Formula, Symmetry, Theory, Heat of formation [eV/atom]
tetragonal LaPt₂, I4₁/amd, r2SCAN meta-GGA, -1.08
monoclinic RhPtBi₄, Cm, r2SCAN meta-GGA, -0.19